K<sub>2</sub>PdF<sub>3</sub>Br (Amm2, No. 38) by vdW-DF-cx -> formation energy -2.01 eV/atom
PtTa<sub>2</sub>S<sub>4</sub>Se<sub>2</sub> (C2/m, No. 12) by BEEF-vdW -> formation energy -0.82 eV/atom
Sc2In2AlN5 (R3m), at 4 GPa by r²SCAN -> lowest optical phonon at the zone centre (negative if imaginary) 89.54 cm⁻¹, mean electronic relative permittivity 7.549, long-wavelength refractive index (mean over directions) 2.748, birefringence (extraordinary less ordinary index) -0.030
PCl<sub>2</sub>Br (P1, No. 1), on the lattice of AsCl2Br by LDA -> lowest optical phonon at the zone centre (negative if imaginary) 53.26 cm⁻¹
Cu2InBTe3Se (P1, No. 1) by HSE -> calculated band gap 1.52 eV
cubic spinel CdV<sub>2</sub>O<sub>4</sub> by r²SCAN (remark: not the ground state; doubtful: the run may have ended in a false, metastable or unconverged electronic or spin state) -> lowest optical phonon at the zone centre (negative if imaginary) -1293 cm⁻¹
YHBrI (P63mc), +2% uniaxial strain along [0001], other dimensions held by HSE06+D3 (remark: without LO-TO splitting) -> highest zone-center phonon 1021 cm-1
PdAuZn (I4mm, No. 107), +1.5% biaxial strain in the (001) plane by r²SCAN -> lattice constant a 2.989 Å, lattice constant c 10.20 Å, density 13.43 g/cm³, mean distance to the nearest neighbour 2.620 Å, shortest distance from Pd to its first shell of neighbours 2.582 Å, longest distance from Pd to its first shell of neighbours 2.989 Å